DFT (PBEsol) run on monoclinic TiZrN(010) [#12], 7.9 Å film finished: work function = 3.06 eV
r²SCAN+SOC run on monoclinic Nb3HfC2N2(010) [#8], 7.7 Å film finished: work function = 4.03 eV